First-principles data

Q: What does revPBE+D3(BJ) give for an atomically thin sheet of Bi2S3?
A: The calculated VBM–CBM gap is 1.20 eV.

Task: estimate the r2SCAN result for PtRu (P4/mmm, No. 123) (+1.6% equibiaxial strain in (001)).
Answer: relative change in the (001) interplanar spacing -1.651 %